- cubic AlSb: PBEsol+D3(BJ) computed band gap 1.1 eV; vs observed: band gap = 1.63 eV (300 K, bulk)